First-principles data

Formula, Symmetry, Case, Theory, Formation energy [eV/atom]
Li2LuAsS, No. 156, -, DFT-r2SCAN, -1.50
LiBaLaWO6, No. 82, -, DFT-r2SCAN, -2.97
Tb2S3, Cmcm, -, DFT-r2SCAN, -2.39
Lu2O2S, No. 164, -, DFT-r2SCAN, -3.44
LiMn2FeO4, No. 121, -, DFT-r2SCAN, -1.93
YRhPb, No. 189, -, DFT-r2SCAN, -0.75
Zr6Rh2Pd, No. 140, -, DFT-r2SCAN, -0.55
TlLu2SCl5, P2/c, no spin, DFT-PBE, -1.97
NbVO2, R-3m, no spin, DFT-r2SCAN, -2.18
RbSnS2, R-3m, -, DFT-r2SCAN, -0.79
NiMnSbO6, No. 12, -, DFT-r2SCAN, -1.52
BaMg2Al2N4, No. 83, -, DFT-PBE, -0.98